According to AM05, AgPtNi2Cd3Sn3 (Pm) has a density of states within about 0.4 eV of the Fermi level of 0.349 states/eV per atom.

At the SevenNet-0 (machine-learned potential) level, a monoclinic Hf4CN3(010) slab (C2/m) (8.0 Å thin film) shows a surface energy of 2.35 J/m².